Crystal	Symmetry	System	Method	Remark	ΔEB(Y 3d) relative to Y_Hf (q = -1) [eV]
ordered Hf0.5Zr0.5O2	Pc, #7	complex formed by a substitutional Al impurity at the Zr site and a substitutional Y impurity at the Hf site (Al_Zr–Y_Hf), polar orthorhombic phase, Hf and Zr in alternate (001) planes, charge 0, atom: Y with 8 O at 2.18 to 3.01 Å, part of the defect	HSE06 ΔSCF on r2SCAN geometries	such values missed their lab check, which had only other elements	0.37